Computed values

| compound | space group | case | theory | strain normal to the (0001) plane [%] |
|---|---|---|---|---|
| InGaSSe | #160 | -2% (0001) biaxial strain | r2SCAN+D3(BJ) | 1.164 |